Computed values

- HfSi5N8 (I-4), +1% biaxial strain in the (001) plane: evGW0@r2SCAN calculated smallest direct gap 5.136 eV
- Ga$_2$Ni$_2$Sr (#129): DFT (r2SCAN) energy of formation -0.38 eV per atom
- InIr$_2$Ti$_2$ (#127): MACE-MPA-0 (machine-learned potential) shear modulus (Hill average) 63.02 GPa, Young's modulus (Hill average) 166.8 GPa, elastic constant C11 230.3 GPa, elastic constant C12 152.1 GPa, elastic constant C13 89.76 GPa, elastic constant C33 290.2 GPa
- Ni$_3$Ru$_3$IrMo (#115): v2-sregTM density of states within about 0.2 eV of the Fermi level 1.125 states/eV per atom
- Au3In (Pmmn): r2SCAN+SOC density of states within about 0.2 eV of the Fermi level 0.304 states/eV per atom
- Ir$_3$LaB (#221): DFT (LDA) density of states within about 0.2 eV of the Fermi level 0.538 states/eV per atom
- SnPbLa$_2$O$_6$ (#146): DFT-PBEsol onset of strong absorption (10 per μm) 2.945 eV, reflectance at 589 nm 18.45 %, refractive index at 589 nm 2.506, extinction coefficient at 589 nm 0.000, refractive index at 193 nm 2.255, extinction coefficient at 193 nm 1.313
- CoWGe (#62): LAK (remark: doubtful: it includes the strain energy of another functional's geometry) energy of formation 0.25 eV per atom
- Co6Mg3Al2Si (Immm), at 3 GPa: HSEsol volume 11.2 Å³ per atom
- Ga$_2$AuAgTe$_8$ (#2): DFT (r2SCAN) density of states within about 0.4 eV of the Fermi level 0.412 states/eV per atom
- Co$_6$Ta$_7$ μ phase: DFT (r2SCAN) volume 14.1 Å³ per atom
- AlCo$_3$Ti$_2$ (#123): TPSS net moment 0.35 μB per atom